According to HSE06, the complex formed by a magnesium-for-gallium substitution and an indium-for-gallium substitution in monoclinic Ga2O3 (charge 0, spin 1/2, on the Ga site with 6 O at a mean 2.00 Å and the Ga site with 6 O at a mean 2.00 Å, about C1 symmetry, nucleus: O with 3 Ga at 1.84 to 1.96 Å, 3.05 Å from the atom with the most spin) has a smallest-magnitude principal value of the ¹⁷O hyperfine tensor of 0.01 MHz, an oxygen-17 hyperfine interaction tensor eigenvalue with the middle absolute value of 0.12 MHz, a principal component of A(¹⁷O) with the largest absolute value of -11.3 MHz and a core-polarization contribution to the ¹⁷O isotropic hyperfine coupling constant of 2.95 MHz.
At the HSE06 ΔSCF on r2SCAN+rVV10 geometries level, a surface O atom (bonded to 3 Al, and to Al of the adsorbate; 1.2 Å below the adsorbate-free surface's top heavy atom) beside reacted AlMe3 (split into C2H6Al (on Al and O) and CH3 (on Al)) on hydroxylated α-Al2O3(1-102), with 4.1 terminal OH and 4.1 bridging OH per nm² (coverage 0.82 per nm²) (remark: its lab check passed, but had no case like this; other products may be lower) shows an O 1s core ionization energy (relative to the vacuum level of the surface with no adsorbate, calibrated using one experimental peak) of 536.07 eV and an O 1s binding energy shift relative to the substrate peak of 0.31 eV.
According to HSE06, the complex formed by a silicon-for-boron substitution and a beryllium-for-boron substitution in h-BN (P6_3/mmc) (at the measured lattice, charge -1, spin 1/2, about C1 symmetry, nucleus: N with 2 B at 1.42 to 1.43 Å and 1 Si at 1.70 Å, 1.7 Å from the atom with the most spin) (remark: this charge is never the stable one) has an isotropic hyperfine parameter A_iso of ¹⁴N of 20.5 MHz, a ¹⁴N anisotropic hyperfine constant b (A∥ = a + 2b) of 2.65 MHz, a ¹⁴N NQCC of -1.10 MHz, a nuclear quadrupole coupling asymmetry η of 0.03, a Voronoi atomic spin population ρ of 0.052 electrons and an integrated s spin density inside the atomic PAW sphere of 0.007 electrons.
According to RPBE + harmonic transition-state theory on rescaled rev-vdW-DF2 geometries and vibrations, H diffusing outward at the Mo(111) surface (1.9 H atoms/nm², from the most stable subsurface site within 2.15 Å of the surface to the most stable surface site, tunneling neglected) (remark: the same calculation in rev-vdW-DF2 missed its lab check; run without spin, though it may be magnetic) has a decimal logarithm of the rate constant k in reciprocal seconds at 200 °C of 9.3, a decimal logarithm of the rate constant k in reciprocal seconds at 300 °C of 10.0 and a decimal logarithm of the rate constant k in reciprocal seconds at 400 °C of 10.5.
At the DD-r2SCAN level, a carbon-for-oxygen substitution in ordered Hf0.5Zr0.5O2 (Pc) (on the O site with 2 Hf + 2 Zr neighbours at a mean 2.19 Å, and after electron capture on the O site with 2 Hf + 2 Zr neighbours at a mean 2.19 Å, net spin 0 μB at charge +4 and 1 μB at charge +3, metastable at charge +3) (remark: it has rearranged away from the named sites; from an extrapolated curve; such barriers missed their lab check, and real ones can be far lower) shows a classical electron capture barrier at charge +4 from the configuration coordinate diagram of 0.06 eV and a Marcus barrier for electron capture in charge state +4 of 0.03 eV.
At the PBEsol on HSE06 geometries level, the complex formed by a scandium-for-hafnium substitution and a carbon-for-oxygen substitution in monoclinic HfO2 (charge +1, spin 1, on the O site with 3 Hf at a mean 2.08 Å, about C1 symmetry, nucleus: Hf with 6 O at 2.04 to 2.27 Å and 1 C at 2.46 Å, 2.46 Å from the atom with the most spin) (remark: the ground state is unsure; the isotropic part lacks core polarization) shows a ¹⁷⁷Hf isotropic hyperfine parameter a_iso of 49.4 MHz and an axial part (A∥ − A_iso)/2 of the ¹⁷⁷Hf hyperfine tensor of 4.71 MHz.
According to G0W0@ωB97X-D3(BJ)//ωB97X-D3(BJ), gaseous Ta(NMe2)5 (name: pentakis(dimethylamido)tantalum (PDMAT)) (remark: not checked against measurements) has an electron binding energy of occupied level 1, numbered downward from the highest with degenerate levels taken together of 7.4 eV, an electron binding energy of occupied level 2, numbered downward from the highest with degenerate levels taken together of 8.2 eV, an electron binding energy of occupied level 3, numbered downward from the highest with degenerate levels taken together of 8.5 eV, an electron binding energy of occupied level 4, numbered downward from the highest with degenerate levels taken together of 10.2 eV, an electron binding energy of occupied level 5, numbered downward from the highest with degenerate levels taken together of 10.7 eV and an electron binding energy of occupied level 6, numbered downward from the highest with degenerate levels taken together of 11.6 eV.
According to PBEsol ΔSCF on r2SCAN+rVV10 geometries, a surface N atom (bonded to 3 Ga, and to Si of the adsorbate; 0.1 Å above the adsorbate-free surface's top heavy atom) beside reacted SiH(NMe2)3 (split into C4H13N2Si (on Ga and N) and C2H6N (on Ga)) on pristine GaN (10-10) facet (adsorbed at an areal density of 1.01/nm²) (remark: its lab check passed, but had no case like this; other products may be lower) has a N 1s core ionization energy (relative to the vacuum level of the surface with no adsorbate, calibrated using one experimental peak) of 402.52 eV and a N 1s binding energy shift relative to the substrate peak of 0.44 eV.